AgBiSb2Te4 (Pmmm)
functional: r2SCAN
relative energy E_rel (reference: I4/mmm ordering): -4.487 meV atom⁻¹

Au₂Cu (Fmmm), atomic ordering with I4mm symmetry
functional: EAM (force field)
relative energy E_rel (reference: I4/mmm ordering): 0.000 meV atom⁻¹

In₄SiS₃ (Cmmm)
functional: HSE06
remark: doubtful: it includes the strain energy of another functional's geometry
relative energy E_rel (reference: I4/mmm ordering): 34.60 meV atom⁻¹

Ca₄BiTe₂Br (Cccm)
functional: r2SCANh
remark: doubtful: it includes the strain energy of another functional's geometry
relative energy E_rel (reference: I4/mmm ordering): 18.89 meV atom⁻¹

PbCdSn₂Se₄ (Cmme)
functional: PBEsol
relative energy E_rel (reference: I4/mmm ordering): 7.400 meV atom⁻¹

FeIr₂Al₄ (P4/mmm)
functional: BLYP
remark: doubtful: it includes the strain energy of another functional's geometry
relative energy E_rel (reference: I4/mmm ordering): -17.48 meV atom⁻¹

Ti5CuNi2 (P4/mmm)
functional: HSE06
remark: doubtful: it includes the strain energy of another functional's geometry
relative energy E_rel (reference: I4/mmm ordering): 0.329 meV atom⁻¹

NiAu₂ (Cmmm), atomic ordering with Amm2 symmetry
functional: EAM (force field)
remark: doubtful: it relaxed to a cell whose proportions differ from the given one's by over 8%
relative energy E_rel (reference: I4/mmm ordering): 5.112 meV atom⁻¹

Fe₅Co₂Ni (P4/mmm)
functional: SOGGA11
remark: doubtful: it includes the strain energy of another functional's geometry
relative energy E_rel (reference: I4/mmm ordering): 0.395 meV atom⁻¹

V₆WPd (Cmmm)
functional: SOGGA
remark: doubtful: it includes the strain energy of another functional's geometry
relative energy E_rel (reference: I4/mmm ordering): -23.95 meV atom⁻¹